Crystal; Case; Theory; Remark; Log10 of the reaction probability per collision from the gas (300 °C, if the layer doesn't block it)
the reaction HI* → H* + I* on Ru(0001) precovered with 1.3 cod per nm²; 1.59 nm² cell, cod: 1,5-cyclooctadiene; harmonic transition-state theory on rev-vdW-DF2; "this method missed its lab check on clean surfaces' barriers; any barrier to entering the layer is left out; the saddle is mainly another motion than the bond's breaking"; 0.0
dissociation of adsorbed BH3 into adsorbed BH2 and H on Cl-precovered Mo(321) (7.2 Cl atoms per nm²); 1.11 nm² cell; harmonic transition-state theory on RPBE//rev-vdW-DF2; "the layer rearranges into a higher form than its reference, and a lower one may exist; any barrier to entering the layer is left out"; 0.0